Computed values

Crystal & Symmetry & Case & Functional & Remark & Result \\
\hline
zinc-blende GaAs & F$\bar{4}$3m & (v$_\text{As}$–Zn$_\text{Ga}$) defect complex, charge -1, spin 1/2, about Cs symmetry, nucleus: As with 4 Ga at 2.44 to 2.52 Å, 5.96 Å from the atom with the most spin, mean of 2 alike & HSE06 & this charge is never the stable one & quadrupole coupling eQVzz/h of ⁷⁵As 25.6 MHz; field-gradient asymmetry η 0.60; net spin on the atom (in its Voronoi cell) 0.026 electrons; net s spin on the atom (in its PAW sphere) 0.005 electrons; net p spin on the atom (in its PAW sphere) 0.011 electrons \\
rutile GeO2 & P42/mnm & As on Ge's site next to a vacancy of Ge, charge -2, spin 1/2, about C1 symmetry, nucleus: As with 6 O at 1.71 to 1.93 Å, part of the defect, 4.41 Å from the atom with the most spin & HSE06 & - & quadrupole coupling eQVzz/h of ⁷⁵As 78.2 MHz; field-gradient asymmetry η 0.85; net spin on the atom (in its Voronoi cell) 0.000 electrons \\